First-principles data

NiSi2P3 [Cm]
functional: OFR2
density of states within about 0.4 eV of the Fermi level: 0.310 states/eV per atom